According to DFT-r2SCAN, the hydrogen–hydrogen complex (H_i–H_i) in β-Si3N4 (charge 0, C3h symmetry) has a H–H bond length at the defect of 0.734 angstrom and a total spin magnetic moment of 0 μ_B.
At the HSE06 at r2SCAN's lattice level, the hydrogen–hydrogen complex (H_i–H_i) in wurtzite ZnO (P63mc, #186) (charge 0, C3v symmetry) shows a H–H bond length at the defect of 0.742 angstrom.